DFT results

HSE06+BSE run on monoclinic strontium titanium oxide (Sr2Ti3O8) (space group C2/m) finished: binding energy of the lowest Q = 0 exciton = 0.846 eV, energy of the lowest optically active exciton = 3.770 eV, strong-absorption onset (α = 10 μm⁻¹) = 3.784 eV, reflectance at 589 nm = 14.87 %, optical constant n at 589 nm = 2.255
evGW0+BSE run on tetragonal CSe2 (space group P42/mnm), P41212 starting geometry finished: binding energy of the lowest Q = 0 exciton = 2.240 eV, refractive index n at 589 nm with electron-hole interaction = 1.845
G0W0+BSE run on HgCl2 (space group P-3m1) finished: binding energy of the lowest Q = 0 exciton = 0.624 eV, refractive index n at 589 nm with electron-hole interaction = 2.194; vs measured: HgCl2 (orthorhombic, Pnma): refractive index = 1.859 (at 589 nm)
HSE06+BSE run on CBr3F3Ge (space group C2/m) finished: binding energy of the lowest Q = 0 exciton = 2.400 eV, energy of the lowest optically active exciton = 3.010 eV